Simulation summary

Cd2HfO4 (cadmium hafnium oxide) [C2/m], biaxially strained by +1.5% in the (001) plane by DFT (LDA) => average volume per atom 13 Å³ per atom
AgBiOTe [P4/nmm] by DFT (r2SCAN) => lattice parameter a 4.094 Å, length of lattice vector c 10.14 Å, ρ_calc 9.000 g/cm3, mean nearest-neighbour distance 2.635 Å, shortest Ag–X distance (X in the first shell) 2.895 Å, maximum first-shell Ag–neighbour separation r_max 2.904 Å